Simulation summary

thermal ALD of rhodium on Rh(100) with [RhCl(PF3)2]2 as the precursor and H2 as the co-reactant, doses: 10 Pa for 2 s then 100 Pa for 10 s, with 5 s purges by a mean-field microkinetic model on RPBE//rev-vdW-DF2 (worse than guessing on published processes) (remark: this model missed its lab check; self-limited growth) -> net growth per cycle (GPC) of Rh at 100 °C 5.2 atoms/nm², net growth per cycle (GPC) of Rh at 200 °C 6.8 atoms/nm², net growth per cycle (GPC) of Rh at 300 °C 6.4 atoms/nm²